Calculated properties

- pair of neutral Ru and In atoms in vacuum, zero of energy at infinitely separated atoms, lowest electronic state obtained: scalar-relativistic ωB97M-V (remark: not checked against measurements) interaction energy (1.4 Å apart) 42.94 eV, interaction energy (1.5 Å apart) 27.78 eV, interaction energy (1.6 Å apart) 17.67 eV, interaction energy (1.8 Å apart) 6.139 eV, interaction energy (2 Å apart) 1.213 eV, interaction energy (2.2 Å apart) -0.819 eV
- Ag + Ag system (two neutral atoms in free space), zero of energy at infinitely separated atoms, lowest electronic state obtained: scalar-relativistic PBE0 (remark: not checked against measurements) interaction energy (0.8 Å apart) 601.4 eV, interaction energy (0.9 Å apart) 373.4 eV, interaction energy (1 Å apart) 241.2 eV, interaction energy (1.1 Å apart) 157.5 eV, interaction energy (1.2 Å apart) 103.4 eV, interaction energy (1.3 Å apart) 67.94 eV
- pair of neutral Fe and Re atoms in vacuum, zero of energy at infinitely separated atoms, lowest electronic state obtained: scalar-relativistic ωB97M-V (remark: not checked against measurements; lacks spin-orbit coupling, which matters here) interaction energy (1 Å apart) 129.8 eV, interaction energy (1.1 Å apart) 76.00 eV, interaction energy (1.2 Å apart) 43.93 eV, interaction energy (1.3 Å apart) 25.04 eV, interaction energy (1.4 Å apart) 14.15 eV, interaction energy (1.5 Å apart) 8.067 eV
- pair of neutral Fe and Ge atoms in vacuum, zero of energy at infinitely separated atoms, lowest electronic state obtained: scalar-relativistic Hartree-Fock (remark: not checked against measurements) interaction energy (0.25 Å apart) 8752.1 eV, interaction energy (0.3 Å apart) 5693.7 eV, interaction energy (0.35 Å apart) 3920.3 eV, interaction energy (0.4 Å apart) 2647.3 eV, interaction energy (0.45 Å apart) 1825.5 eV, interaction energy (0.5 Å apart) 1297.6 eV
- pair of neutral Mo and Sn atoms in vacuum, zero of energy at infinitely separated atoms, lowest electronic state obtained: scalar-relativistic CCSD(T) (remark: not checked against measurements) interaction energy (0.4 Å apart) 5704.5 eV, interaction energy (0.45 Å apart) 4080.9 eV, interaction energy (0.5 Å apart) 3025.9 eV, interaction energy (0.6 Å apart) 1741.2 eV, interaction energy (0.7 Å apart) 1014.2 eV, interaction energy (0.8 Å apart) 597.6 eV
- pair of neutral He and Ru atoms in vacuum, zero of energy at infinitely separated atoms, lowest electronic state obtained: scalar-relativistic Hartree-Fock (remark: not checked against measurements) interaction energy (0.3 Å apart) 792.3 eV, interaction energy (0.35 Å apart) 557.3 eV, interaction energy (0.4 Å apart) 396.7 eV, interaction energy (0.45 Å apart) 286.0 eV, interaction energy (0.5 Å apart) 209.3 eV, interaction energy (0.6 Å apart) 117.3 eV
- pair of neutral B and N atoms in vacuum, zero of energy at infinitely separated atoms, lowest electronic state obtained: scalar-relativistic r2SCAN (remark: not checked against measurements) interaction energy (0.05 Å apart) 7369.9 eV, interaction energy (0.07 Å apart) 4736.6 eV, interaction energy (0.1 Å apart) 2868.5 eV, interaction energy (0.125 Å apart) 2043.0 eV, interaction energy (0.15 Å apart) 1514.8 eV, interaction energy (0.2 Å apart) 895.2 eV
- an isolated pair of neutral Ni and Au atoms, lowest electronic state found, relative to the separate atoms: scalar-relativistic ωB97M-V (remark: not checked against measurements) interaction energy (0.8 Å apart) 446.6 eV, interaction energy (0.9 Å apart) 268.4 eV, interaction energy (1 Å apart) 166.1 eV, interaction energy (1.1 Å apart) 104.5 eV, interaction energy (1.2 Å apart) 66.28 eV, interaction energy (1.3 Å apart) 42.07 eV